{"compound": "Nb3Co2Al3", "space_group": "P-62m", "method": "HSE06", "formation energy from the elements [eV atom⁻¹]": -0.29}
{"compound": "HgCdS2", "space_group": "R3m", "method": "PET-OMAD-S (machine-learned potential)", "formation energy from the elements [eV atom⁻¹]": -0.41}
{"compound": "Cu₆Hf₂TiAs₆", "space_group": "P3̄1m, no. 162", "method": "PBEsol", "formation energy from the elements [eV atom⁻¹]": -0.40}
{"compound": "PbSnZnTe3", "space_group": "I4mm", "method": "r²SCAN+SOC", "formation energy from the elements [eV atom⁻¹]": -0.24}
{"compound": "lithium gallium selenide", "space_group": "P4̄m2, no. 115", "method": "PBEsol+D3(BJ)", "formation energy from the elements [eV atom⁻¹]": -0.84}
{"compound": "V₃Al", "space_group": "Cmcm, no. 63", "method": "PBEsol", "formation energy from the elements [eV atom⁻¹]": -0.14}
{"compound": "Hf₆Bi₂As", "space_group": "P6̄2m, no. 189", "method": "PBEsol", "formation energy from the elements [eV atom⁻¹]": -0.39}
{"compound": "Ni5Ag4", "space_group": "I4/mmm", "method": "PET-OMat-S (machine-learned potential)", "formation energy from the elements [eV atom⁻¹]": 0.23}
{"compound": "TaWNb₂Si₄P₄", "space_group": "I4mm, no. 107", "method": "vdW-DF2", "formation energy from the elements [eV atom⁻¹]": -0.28}
{"compound": "Er₂CuO₄", "space_group": "I4/mmm, no. 139", "method": "SevenNet-l3i5 (machine-learned potential)", "formation energy from the elements [eV atom⁻¹]": -2.71}
{"compound": "WTa₃Se₈", "space_group": "P6̄m2, no. 187", "method": "r²SCAN+rVV10", "formation energy from the elements [eV atom⁻¹]": -0.83}
{"compound": "antiperovskite Ba₃SnO", "method": "r2SCAN", "formation energy from the elements [eV atom⁻¹]": -1.64}